First-principles data

| formula | case | functional | remark | C_Q(⁹¹Zr) [MHz] |
|---|---|---|---|---|
| m-ZrO2 | pair made of Hf substituting for Zr and Cl substituting for O (Hf_Zr–Cl_O), charge 0, spin 1/2, on the O site with 3 Zr at a mean 2.09 Å, about C1 symmetry, nucleus: Zr with 7 O at 2.03 to 2.32 Å, 4.02 Å from the atom with the most spin | PBEsol on HSE06 geometries | not checked against measurements | -27.0 |